At the PBEsol level, the Sc5Ag4Zn (110) surface (space group P4/mmm) (7.2 Å film) shows a surface energy of 1.3 J/m2.
At the HSE06 level, the Au6Ag2Zn3 (100) surface (space group C2/m) (9.2 Å film) (remark: doubtful: it includes the strain energy of another functional's geometry) shows a surface energy of 1.0 J/m2.
At the HSE06 level, the Co7Ga3 (100) surface (space group C2/m) (11.3 Å film) (remark: doubtful: it includes the strain energy of another functional's geometry) shows a surface energy of 2.1 J/m2.
At the r2SCAN+SOC level, the Ti5NbRu6 (001) surface (space group Immm) (13.0 Å film) (remark: doubtful: it includes the strain energy of another functional's geometry) shows a surface energy of 2.7 J/m2.
At the optB88-vdW level, the (110) surface of Pd2Au2Cu (space group C2/m) (10.6 Å film) (remark: doubtful: it includes the strain energy of another functional's geometry) shows a surface energy of 1.6 J/m2.
At the PBEsol level, the (100) surface of Rb2NiBr5 (space group I4mm) (14.9 Å film) shows a surface energy of 0.1 J/m2.
According to HSE06, the RbK2P (110) surface (space group Fm-3m) (8.4 Å film) has a surface energy of 0.3 J/m2.
At the SevenNet-l3i5 (machine-learned potential) level, the PrPd2Si2 (100) surface (space group I4/mmm) (4.1 Å film) (remark: not the ground state) shows a surface energy of 1.1 J/m2.